Calculations on Ba2YInS5 (Cmc21) with r2SCAN+rVV10 and r2SCAN yield a C44 of 24.7 GPa, a C55 of 36.2 GPa and a C66 of 30.7 GPa.
With r2SCAN+rVV10 and r2SCAN, we obtain for Bi4Te3S3 (R3m) a C11 of 84.0 GPa, a C12 of 22.8 GPa, a C13 of 18.7 GPa, a C33 of 34.0 GPa, a C44 of 15.9 GPa and a C14 of 8.2 GPa.
With DFT (r2SCAN), we obtain for BiLa2O5 (C2) a C46 of -14.5 GPa.
With r2SCAN+rVV10 and r2SCAN, we obtain for Ag2TeSeS2 (Cc) a C46 of 4.8 GPa.
With r2SCAN+U and HSE06, we obtain for NdFe3(BO3)4 (R32) a C11 of 328 GPa, a C12 of 191 GPa, a C13 of 112 GPa, a C33 of 206 GPa, a C44 of 50.9 GPa and a C14 of 28.1 GPa.
Calculations on VZrSi2O7 (C2) with r2SCAN+U and HSE06 yield a C46 of 19.9 GPa.
With r2SCAN+U and HSE06, we obtain for Ni2FeSbO6 (R3) a C11 of 334 GPa, a C12 of 147 GPa, a C13 of 135 GPa, a C33 of 297 GPa, a C44 of 95.2 GPa and a C14 of 1.4 GPa.
With r2SCAN and HSE06, we obtain for CoSrOSe (P63mc) a C11 of 114 GPa, a C12 of 53.0 GPa, a C13 of 41.2 GPa, a C33 of 85.1 GPa and a C44 of 33.6 GPa.